| crystal | system | functional | remark | result |
|---|---|---|---|---|
| H<sub>3</sub>PO<sub>4</sub>-induced Hf–N bond rupture in the oxidized hafnium nitride surface model HfF<sub>3</sub>-NHHf(OH)<sub>3</sub> under aqueous conditions | pathway with the entering group first bound to the metal, at 1 M etchant with 3 more explicit waters | r2SCAN-D4/SMD//B3LYP-D4 | this method missed its lab check; the change with temperature is unreliable; the metal has fewer neighbors than in many solids, so may react far more easily than its film; the metal may hold too few waters; ωB97M-V's barriers on metals are below measured ones; forms with a further bridge, which can be much lower, were left out | base-10 logarithm of the per-bond Eyring rate in s⁻¹ at 80 °C and an etchant concentration of 1 mol L⁻¹ 3.9; base-10 logarithm of the per-bond Eyring rate in s⁻¹ at 160 °C and an etchant concentration of 1 mol L⁻¹ 5.6 |
| water-phase oxidation of Si-Si in the silicon model cluster SiHF<sub>2</sub>-SiH<sub>3</sub> by peroxyacetic acid with HF | 3 additional explicit water molecules, 1 M preassociated etchant, stepwise oxidation | PBE0-D3(BJ)/SMD//B3LYP-D4 | this method missed its lab check; the change with temperature is unreliable | log10(k<sub>Eyring</sub>/s⁻¹) per bond at 80 °C with 1 mol/L pre-associated etchant 5.1 |
| the aqueous cleavage of the Ge-O bond of Ge(OH)3-OGe(OH)3 (a cluster model of GeO2) by HF | 4 further explicit waters, etchant at 1 mol/L, associative path | LC-ωPBE-D3(BJ)/SMD//B3LYP-D4 | this method missed its lab check; the change with temperature is unreliable | base-10 logarithm of the per-bond Eyring rate in s⁻¹ at 80 °C and an etchant concentration of 1 mol L⁻¹ 5.0 |
| Ge–Si oxidation by H<sub>2</sub>O<sub>2</sub>(aq) in SiGe modeled as the Ge(SiH<sub>3</sub>)(OH)<sub>2</sub>-SiH<sub>3</sub> cluster | with 1 more explicit water and 1 M etchant, oxidation over multiple steps | ωB97M-V/C-PCM//B3LYP-D4 | this method missed its lab check; the change with temperature is unreliable; ωB97M-V's barriers for Ge and SiGe are far above those from measured etch rates | base-10 logarithm of the per-bond Eyring rate in s⁻¹ at 80 °C and an etchant concentration of 1 mol L⁻¹ -2.1 |
| splitting of Sn(OH)F<sub>2</sub>-OSn(OH)<sub>3</sub> (SnO<sub>2</sub> model cluster) at the Sn–O bond by H<sub>2</sub>O<sub>2</sub> (its O–O bond remaining unbroken) under aqueous conditions | pathway with the entering group first bound to the metal, at 1 M etchant with 3 more explicit waters | r2SCAN-D4/SMD//B3LYP-D4 | this method missed its lab check; the change with temperature is unreliable; rough, as its top isn't a saddle; the metal has fewer neighbors than in many solids, so may react far more easily than its film; the metal may hold too few waters; ωB97M-V's barriers on metals are below measured ones; forms with a further bridge, which can be much lower, were left out | base-10 logarithm of the per-bond Eyring rate in s⁻¹ at 80 °C and an etchant concentration of 1 mol L⁻¹ 3.6 |
| H<sub>3</sub>O⁺-assisted Si–O bond scission by HF in the gallium silicate cluster Si(OH)<sub>3</sub>-OGa(OH)<sub>2</sub>(H<sub>2</sub>O) in water | explicit solvation by 3 extra waters, 1 molar etchant in preassociated form, associative channel | ωB97M-V/SMD//B3LYP-D4 | this method missed its lab check; the change with temperature is unreliable; the metal has fewer neighbors than in many solids, so may react far more easily than its film; the metal may hold too few waters; forms with a further bridge, which can be much lower, were left out | log10(k<sub>Eyring</sub>/s⁻¹) per bond at 80 °C with 1 mol/L pre-associated etchant 4.4 |
| the aqueous cleavage of the Si-N bond of Si(NH2)3-NH2 (a cluster model of silicon nitride) by HF with H3PO4 | 3 further explicit waters, etchant at 1 mol/L, its parts already together, associative path | LC-ωPBE-D3(BJ)/SMD//B3LYP-D4 | this method missed its lab check; the change with temperature is unreliable; another of the molecules may react from a side branch more easily; ωB97M-V's Si-N barriers are far below those from measured etch rates | log10(k<sub>Eyring</sub>/s⁻¹) per bond at 80 °C with 1 mol/L pre-associated etchant 6.7; log10(k<sub>Eyring</sub>/s⁻¹) per bond at 160 °C with 1 mol/L pre-associated etchant 7.9 |
| Si-C cleavage by HF<sub>2</sub>⁻(aq) in Si(OH)<sub>3</sub>-CH<sub>2</sub>Si(OH)<sub>3</sub> (cluster model for SiC or SiCO) | 1 M etchant, 3 more waters treated explicitly, associative channel | LC-ωPBE-D3(BJ)/SMD//B3LYP-D4 | this method missed its lab check; the change with temperature is unreliable | base-10 logarithm of the per-bond Eyring rate in s⁻¹ at 80 °C and an etchant concentration of 1 mol L⁻¹ -12.3 |
| aqueous cleavage of the Si-O bond of Si(OH)2-O in the ring Si(OH)2O(SiH2O)3 (a cluster model of SiO2) by OH⁻ with N(CH3)4⁺ | explicit solvation by 3 extra waters, 1 molar etchant in preassociated form, associative channel | ωB97M-V/C-PCM//B3LYP-D4 | this method missed its lab check; the change with temperature is unreliable | log10(k<sub>Eyring</sub>/s⁻¹) per bond at 80 °C with 1 mol/L pre-associated etchant 5.6 |
| the aqueous cleavage of the Si-O bond of Si(OSiH3)(OH)2-OH (a cluster model of SiO2) by water | 3 further explicit waters, in pure water, associative path | LC-ωPBE-D3(BJ)/SMD//B3LYP-D4 | this method missed its lab check; the change with temperature is unreliable | base-10 logarithm of the per-bond Eyring rate (s⁻¹) in neat water at 80 °C -1.2; base-10 logarithm of the per-bond Eyring rate (s⁻¹) in neat water at 160 °C -0.4 |
| oxidation of the Si–C bond in low-k OSG (modeled as a Si(OSiH<sub>3</sub>)(OH)<sub>2</sub>-CH<sub>3</sub> cluster) by H<sub>2</sub>SO<sub>5</sub> in water | 3 additional explicit water molecules, 1 M preassociated etchant, stepwise oxidation | ωB97M-V/C-PCM//B3LYP-D4 | this method missed its lab check; the change with temperature is unreliable; probably too high, as this functional overestimates saddles with a long O-O bond | log10(k<sub>Eyring</sub>/s⁻¹) per bond at 80 °C with 1 mol/L pre-associated etchant -12.2; log10(k<sub>Eyring</sub>/s⁻¹) per bond at 130 °C with 1 mol/L pre-associated etchant -10.3 |
| combined attack of HF and H3O⁺ on a NbO(OH)2-ONbO(OH)2 cluster representing Nb2O5 with Nb–O bond rupture in aqueous medium | explicit solvation by 3 extra waters, 1 molar etchant in preassociated form, bond from metal to entering group formed first | r2SCAN-D4/SMD//B3LYP-D4 | this method missed its lab check; the change with temperature is unreliable; the metal has fewer neighbors than in many solids, so may react far more easily than its film; the metal may hold too few waters; ωB97M-V's barriers on metals are below measured ones; forms with a further bridge, which can be much lower, were left out | log10(k<sub>Eyring</sub>/s⁻¹) per bond at 80 °C with 1 mol/L pre-associated etchant 7.1 |